DFT results

Compound & Symmetry & System & Theory & Result \\
\hline
(103) BaRuRhGe$_2$ surface & I$\bar{4}$m2, no. 119 & outermost layer Ru, subsurface Ge and, on the other side, outermost layer Rh, subsurface Ge & r²SCAN & mean surface excess energy per unit area 1.14 J m⁻²; directionally averaged mean tensile surface stress f 0.5 N/m \\
(110) ABW-type LiZnPO$_4$·H$_2$O surface & - & outermost layer half a plane of Li$_2$H$_4$, subsurface O, from the bulk band edges & r²SCAN & E$_{vac}$ − E$_{VBM}$ 7.08 eV \\